Pu<sub>2</sub>PbKCl<sub>8</sub> [P2/m, no. 10]; r2SCAN+U; spin polarisation of current: 100 %
AlPdSr<sub>2</sub>O<sub>6</sub> [R-3m, no. 166]; r²SCAN; spin polarisation of current: -100 %
Cr<sub>3</sub>MgTl<sub>2</sub>F<sub>12</sub> [R-3m, no. 166]; r2SCAN+U; spin polarisation of current: 100 %
CrBeRbTe<sub>3</sub> [Cmcm, no. 63]; r2SCAN+rVV10; spin polarisation of current: 83 %